Task: estimate the PET-OMat-S (machine-learned potential) result for Mn2 Ti1 [P6_3/mmc] (biaxially strained by +2% in the (0001) plane, cell otherwise fixed).
Answer: energy difference ΔE with respect to the unstrained lattice 11.64 meV atom⁻¹ and avg. in-plane stress (+ = tension) 7.042 GPa

Q: What does PET-MAD-S 1.6 (machine-learned potential) give for Cr3Si-type Nb3Sb (uniaxial strain ε = +2% along [110])?
A: The energy difference ΔE with respect to the unstrained lattice is 4.375 meV atom⁻¹ and the uniaxial stress σ (positive in tension) is 3.731 GPa.

Task: estimate the SevenNet-l3i5 (machine-learned potential) result for a sheet of GeBiInTe4 (+1% biaxial strain in its plane).
Answer: energy difference ΔE with respect to the unstrained lattice 1.166 meV atom⁻¹ and average in-plane stress σ2D (+ tensile, − compressive) 0.791 N/m

Task: estimate the PBE result for Cd1 P4 [P2_1/c] (uniaxial strain ε = +0.75% along [001]) (remark: doubtful: it includes the strain energy of another functional's geometry).
Answer: energy difference ΔE with respect to the unstrained lattice -0.919 meV atom⁻¹

Task: estimate the GFN1-xTB (tight binding) result for C5 Ti4 W1 [R-3m] (uniaxial strain ε = +3.6% along [0001]).
Answer: energy difference ΔE with respect to the unstrained lattice 12.54 meV atom⁻¹ and uniaxial stress σ (positive in tension) 11.42 GPa

Task: estimate the PET-OMat-S (machine-learned potential) result for Fe6 Si6 Zr1 [Cmmm] (ε = +2.25% along [1-100], all other strain components zero).
Answer: energy difference ΔE with respect to the unstrained lattice 5.168 meV atom⁻¹ and uniaxial stress σ (positive in tension) 5.818 GPa

Q: What does LDA give for Ga1 S1 [R-3m] (ε = -3% along [1-100], all other strain components zero)?
A: The energy difference ΔE with respect to the unstrained lattice is 7.048 meV atom⁻¹ and the uniaxial stress σ (positive in tension) is -3.710 GPa.

Task: estimate the LDA result for Al3 Ni1 [R-3m] (-1.5% (0001) biaxial strain) (remark: doubtful).
Answer: energy difference ΔE with respect to the unstrained lattice 3.499 meV atom⁻¹

Q: What does MACE-MPA-0 (machine-learned potential) give for Mn6 N2 Pt1 Ru1 [P4/mmm] (-0.75% (001) biaxial strain)?
A: The energy difference ΔE with respect to the unstrained lattice is 1.124 meV atom⁻¹ and the avg. in-plane stress (+ = tension) is -2.227 GPa.

Task: estimate the rigid-ion Morse (force field) result for Li2 O5 Si2 [Ccc2] (+2% (001) biaxial strain).
Answer: energy difference ΔE with respect to the unstrained lattice 5.210 meV atom⁻¹ and avg. in-plane stress (+ = tension) 3.465 GPa

Task: estimate the PBEsol result for zinc-blende SiC (-1% (111) biaxial strain).
Answer: energy difference ΔE with respect to the unstrained lattice 3.961 meV atom⁻¹ and avg. in-plane stress (+ = tension) -6.172 GPa

Q: What does PBE give for a two-dimensional (2D) nanosheet of In4 S1 Se3 (under an in-plane biaxial strain of +0.8%)?
A: The energy difference ΔE with respect to the unstrained lattice is 0.839 meV atom⁻¹ and the average in-plane stress σ2D (+ tensile, − compressive) is 0.501 N/m.

Q: What does Vashishta (force field) give for WZ InP (biaxially strained by -3% in the (11-20) plane, cell otherwise fixed)?
A: The energy difference ΔE with respect to the unstrained lattice is 21.63 meV atom⁻¹ and the avg. in-plane stress (+ = tension) is -4.668 GPa.

Q: What does optB86b-vdW give for Ge1 Se2 Sn1 [R-3m] (uniaxial strain ε = +3.6% along [11-20])?
A: The energy difference ΔE with respect to the unstrained lattice is 6.675 meV atom⁻¹ and the uniaxial stress σ (positive in tension) is 2.385 GPa.

Q: What does PET-OMAD-S (machine-learned potential) give for S1 Se2 Te1 Zn4 [I-4] (ε = +2.25% along [100], all other strain components zero)?
A: The energy difference ΔE with respect to the unstrained lattice is 2.958 meV atom⁻¹ and the uniaxial stress σ (positive in tension) is 1.837 GPa.

Q: What does MACE-MPA-0 (machine-learned potential) give for InGaP2 [P3m1] (-2.25% biaxial strain in the (10-10) plane, other dimensions held)?
A: The energy difference ΔE with respect to the unstrained lattice is 13.28 meV atom⁻¹ and the avg. in-plane stress (+ = tension) is -4.149 GPa.

Task: estimate the PET-OMAD-S+D3(BJ) (machine-learned potential) result for InGa2N3 [Cm] (+1% biaxial strain in the (100) plane).
Answer: energy difference ΔE with respect to the unstrained lattice 2.747 meV atom⁻¹ and avg. in-plane stress (+ = tension) 3.444 GPa

Q: What does PET-OMAD-S (machine-learned potential) give for TlAg3Se2 [C2/m] (-0.8% biaxial strain in the (001) plane)?
A: The energy difference ΔE with respect to the unstrained lattice is 0.539 meV atom⁻¹ and the avg. in-plane stress (+ = tension) is -0.458 GPa.

Task: estimate the MACE-MPA-0 (machine-learned potential) result for Sr2ZrSnO6 [I4/m] (-2.4% biaxial strain in the (100) plane, other dimensions held).
Answer: energy difference ΔE with respect to the unstrained lattice 19.41 meV atom⁻¹ and avg. in-plane stress (+ = tension) -9.819 GPa

Task: estimate the PET-OMAD-S (machine-learned potential) result for kesterite-type Cu2ZnSnSe4 (uniaxial strain ε = -3% along [001]).
Answer: energy difference ΔE with respect to the unstrained lattice 2.345 meV atom⁻¹ and uniaxial stress σ (positive in tension) -1.056 GPa

Q: What does PBEsol give for perovskite KNiF3 [Pm-3m] (+0.8% biaxial strain in the (001) plane) (remark: doubtful)?
A: The energy difference ΔE with respect to the unstrained lattice is 0.588 meV atom⁻¹ and the avg. in-plane stress (+ = tension) is 1.361 GPa.

Task: estimate the EAM (force field) result for Fe1 Ni2 Pd1 [Pmm2] (shear strain of +2.25% between the [010] and [100] directions).
Answer: energy difference ΔE with respect to the unstrained lattice 1.630 meV atom⁻¹ and shearing stress 1.899 GPa

Task: estimate the PBE result for As1 O6 Pb1 Sb1 [P-31c] (+2.4% (0001) biaxial strain) (remark: doubtful: it includes the strain energy of another functional's geometry).
Answer: energy difference ΔE with respect to the unstrained lattice 2.318 meV atom⁻¹

Q: What does PW91 give for Al1 Bi1 Pd4 Y4 [P4/m] (uniaxial strain ε = +3% along [100]) (remark: doubtful)?
A: The energy difference ΔE with respect to the unstrained lattice is 4.988 meV atom⁻¹.

Task: estimate the PET-OMAD-S+D3(BJ) (machine-learned potential) result for Ge1 Hf1 Te4 [Cmc2_1] (biaxially strained by +1.5% in the (010) plane, cell otherwise fixed).
Answer: energy difference ΔE with respect to the unstrained lattice 4.112 meV atom⁻¹ and avg. in-plane stress (+ = tension) 1.607 GPa

Task: estimate the PBE result for high quartz (SiO2) (+2% (0001) biaxial strain).
Answer: energy difference ΔE with respect to the unstrained lattice 4.877 meV atom⁻¹ and avg. in-plane stress (+ = tension) 2.909 GPa

Q: What does GFN1-xTB (tight binding) give for Ge5 Si5 Sn2 [P3m1] (ε = +3% along [11-20], all other strain components zero)?
A: The energy difference ΔE with respect to the unstrained lattice is 7.193 meV atom⁻¹ and the uniaxial stress σ (positive in tension) is 3.026 GPa.

Q: What does MEAM (force field) give for Cu3Au-type MnNi3 (-1.5% (001) biaxial strain)?
A: The energy difference ΔE with respect to the unstrained lattice is 3.501 meV atom⁻¹ and the avg. in-plane stress (+ = tension) is -3.398 GPa.

Q: What does EAM (force field) give for PdAuPb4 [I422] (-2.4% biaxial strain in the (001) plane) (remark: doubtful: it relaxed to a cell whose proportions differ from the given one's by over 8%)?
A: The energy difference ΔE with respect to the unstrained lattice is 5.388 meV atom⁻¹ and the avg. in-plane stress (+ = tension) is -1.381 GPa.

Task: estimate the PET-OMat-S (machine-learned potential) result for Ga2 Hf3 W3 [R32] (biaxially strained by +1.5% in the (0001) plane, cell otherwise fixed).
Answer: energy difference ΔE with respect to the unstrained lattice 8.337 meV atom⁻¹ and avg. in-plane stress (+ = tension) 4.876 GPa

Task: estimate the r2SCAN result for As2 C1 Ca2 Sc2 [P-6m2] (uniaxial strain ε = +3.6% along [0001]).
Answer: energy difference ΔE with respect to the unstrained lattice 10.40 meV atom⁻¹ and uniaxial stress σ (positive in tension) 3.882 GPa

Task: estimate the SevenNet-0 (machine-learned potential) result for As2 Ga3 In1 Sb2 [Pm] (shear strain of +1.12% between the [001] and [010] directions).
Answer: energy difference ΔE with respect to the unstrained lattice 0.199 meV atom⁻¹ and shearing stress 0.201 GPa